Computed values

formula	symmetry	functional	exfoliation energy (E_exf) [meV/Å²]
YGaCl	P-3m1	r2SCAN+rVV10	13.2